Simulation summary

According to DLPNO-CCSD(T)/CBS//B3LYP-D4 plus ωB97M-V/SMD solvation, the Si(SiH3)2(OH)-SiH3 + HO2⁻ reaction in water (Si–Si bond oxidation, silicon cluster model) (2 additional explicit water molecules, 1 M etchant, stepwise oxidation) (remark: this method missed its lab check) has a Gibbs energy of the reactant complex relative to the separated reactants (25 °C) of -5.2 kJ/mol, a Gibbs energy of the first transition state relative to the separated reactants (Si-O forms, 25 °C) of 22.7 kJ/mol, a Gibbs energy of the intermediate relative to the separated reactants (adduct, 25 °C) of 13.5 kJ/mol, a Gibbs energy of the second transition state relative to the separated reactants (Si-O forms, Si-Si breaks, O-O breaks and H transfer, 25 °C) of 13.1 kJ/mol and a Gibbs energy of the product complex relative to the separated reactants (25 °C) of -542.3 kJ/mol.